{"compound": "TiY2Si2", "space_group": "P4/mbm", "method": "r2SCAN meta-GGA", "maximum integrated spin magnetization within an atomic sphere [Bohr magnetons]": 1.42, "energy change from the most favourable altermagnetic order to the most favourable competing order [meV per magnetic atom]": -144}